Computed values

With PET-OMat-S (machine-learned potential), we obtain for the (110) surface of rock-salt SrSe in Fm-3m (15.4 Å film) a surface energy of 0.7 J/m2.
With DFT-LDA, we obtain for a (110) slab of TiN (titanium mononitride) (thickness t = 10.4 Å) a surface energy of 3.4 J/m2.
Calculations on a (010) slab of ordered NbAs0.5P0.5 in Pc (thickness t = 19.1 Å) with GGA-PBEsol yield a surface energy of 2.2 J/m2.
Calculations on the (001) surface of TiNbN2 in I41/amd (8.6 Å film) with GGA-PBEsol yield a surface energy of 1.5 J/m2.